{"formula": "Al2NiCuRh2", "sg": "#42", "xc": "vdW-DF", "electronic density of states near the Fermi level (within about 0.4 eV) [states/eV per atom]": 0.652}